## Hg3Zn2SeTe4 (Cm), (010) surface, 4.5 Å film
LDA results
ionization energy: 5.42 eV

## (111) Ba2Si surface (No. 225), 13.9 Å slab
r²SCAN results
ionization energy: 1.97 eV

## marcasite-type RuAs2 (Pnnm), (010) surface, 15.4 Å film
GGA-PBEsol results
ionization energy: 5.02 eV

## BaTe, slab model of the (110) surface, around 10 angstroms thick, outermost barium swapped out for cadmium
LDA results
ionization energy: 5.88 eV

## WMoS2Se2 (No. 8), two-dimensional (2D) nanosheet, layer count 3
LDA results
ionization energy: 5.31 eV

## MgHgSe2 (R3m), (11-20) surface, 10.7 Å film
r²SCAN results
ionization energy: 5.93 eV

## BiScSTe2 (No. 160), two-dimensional (2D) nanosheet, 1 ML
PBE+D3(BJ) results
remark: doubtful
ionization energy: 5.74 eV

## (110) In2O3 surface (No. 12), 9.5 Å slab
rev-vdW-DF2 results
ionization energy: 6.29 eV
measured: In2O3 (Ia-3): ionisation energy = 8.15 eV